{"compound": "HfV3O9", "space_group": "Cc", "method": "r²SCAN+U", "shear modulus G [GPa]": 25, "Young's modulus E [GPa]": 62}